Simulation summary

At the HSE06-D3(BJ)//r2SCAN+rVV10 level, the reaction AlH2* + F* → Al vacancy + AlH2F(g) at a top Al atom (originally bonded to 5 F) on α-AlF3(01-12), 5c site (simulation cell with a 1.92 nm² cross-section parallel to the surface) (remark: not checked against measurements) shows an energy change on desorption of the etch product of 4.18 eV.